Li2MnF6 in P42/mnm, -0.8% biaxial strain in the (001) plane | PBEsol (remark: doubtful) | directionally averaged hole effective mass (harmonic mean) 6.672 m0
CdMgZn2Se4 in P-42m | PBE | average electron effective mass 0.11 m0